the gas-phase dissociative electron attachment e⁻ + ScCl2(OiPr) → ScCl2⁻ + OiPr | B2GP-PLYP-D3(BJ)//ωB97X-D3(BJ) (remark: not checked against measurements) | 0 K thermochemical limit for the reaction: 3.79 eV